Simulation summary

[DFT-r2SCAN] Ir3Se2Te4 (C2/m), (110) surface, 11.6 Å film: workfunction = 5.12 eV
[DFT-r2SCAN] ZnNiRhHf (I-4m2), (100)-oriented surface, 8.1 Å film: workfunction = 4.29 eV